First-principles data

[PBE] Au3PdCu4Sn4 [Amm2, No. 38], -2.25% [100] uniaxial strain, lateral dimensions fixed (remark: doubtful): E_strain = 4.996 meV/atom
[PBE] In2GeSiO7 [Cm, No. 8], biaxial ε_∥ = +2.4%, (001) plane: E_strain = 7.088 meV/atom, direction-averaged in-plane stress σ_ip (positive for tension) = 3.855 GPa
[PET-OMat-S (machine-learned potential)] ordered In0.5Ga0.5N [Cm, No. 8], uniaxial strain ε = -1.6% along [100]: E_strain = 2.173 meV/atom, σ (uniaxial, tension positive) = -3.139 GPa
[PET-OMAD-S (machine-learned potential)] hexagonal La2O3 [P-3m1], +2.25% biaxial strain in the (0001) plane, other dimensions held (remark: doubtful: it relaxed to a cell whose proportions differ from the given one's by over 8%): E_strain = 17.91 meV/atom, direction-averaged in-plane stress σ_ip (positive for tension) = 6.822 GPa
[MACE-MPA-0 (machine-learned potential)] MnCuCd2 [P4/mmm, No. 123], biaxial ε_∥ = +2.4%, (001) plane: E_strain = 3.083 meV/atom, direction-averaged in-plane stress σ_ip (positive for tension) = 1.053 GPa
[PBE] calcite-type magnesium carbonate, uniaxial strain ε = +2.4% along [11-20]: E_strain = 3.133 meV/atom, σ (uniaxial, tension positive) = 4.593 GPa
[rev-vdW-DF2] GeSb2Te4 (GST124) [R3m, No. 160], biaxial ε_∥ = -1.5%, (0001) plane: E_strain = 3.463 meV/atom, direction-averaged in-plane stress σ_ip (positive for tension) = -1.155 GPa
[MACE-MPA-0 (machine-learned potential)] InGa2AlO6 [R3], -4.5% uniaxial strain along [1-100], other dimensions held: E_strain = 24.01 meV/atom, σ (uniaxial, tension positive) = -17.34 GPa
[PBEsol] ordered HgTe0.25Se0.75 [P-43m, No. 215], biaxial ε_∥ = +1%, (001) plane: E_strain = 0.527 meV/atom, direction-averaged in-plane stress σ_ip (positive for tension) = 0.326 GPa
[PET-OMat-S (machine-learned potential)] In3P2Sb [Imm2], +2.25% shear strain between [010] and [100]: E_strain = 0.846 meV/atom, shear stress = 0.393 GPa
[rigid-ion Morse (force field)] Ba2SrZr2SnO9 [P3m1, No. 156], biaxial ε_∥ = +2%, (0001) plane: E_strain = 10.55 meV/atom, direction-averaged in-plane stress σ_ip (positive for tension) = 5.734 GPa
[PBE] Ta2NbVO10 [Pm, No. 6], +3% [100] uniaxial strain, lateral dimensions fixed: E_strain = 6.114 meV/atom, σ (uniaxial, tension positive) = 4.572 GPa
[SevenNet-0 (machine-learned potential)] La3YO6 [Pm, No. 6], -1.5% biaxial strain parallel to (001), zero out-of-plane strain: E_strain = 5.206 meV/atom, direction-averaged in-plane stress σ_ip (positive for tension) = -3.610 GPa
[SevenNet-l3i5 (machine-learned potential)] TaSnS2Se2, two-dimensional structure, both in-plane lattice constants changed by +1.6%: E_strain = 3.279 meV/atom, mean in-plane 2D stress (positive = tensile) = 0.794 N/m
[PET-OMat-S (machine-learned potential)] cubic perovskite cesium cadmium fluoride, +3% biaxial strain parallel to (111), zero out-of-plane strain: E_strain = 11.71 meV/atom, direction-averaged in-plane stress σ_ip (positive for tension) = 3.076 GPa
[PBE] MnFeGa2F10 [C2/m, No. 12], +3% biaxial strain parallel to (001), zero out-of-plane strain (remark: doubtful): E_strain = 14.64 meV/atom